reaction CpH* → cyclo[CCH2CHCHCH]* + H* on Hf/N-terminated HfN(100)
functional: r²SCAN+rVV10//rev-vdW-DF2
remark: not checked against measurements
ΔE_r (each adsorbed species calculated separately): 0.51 eV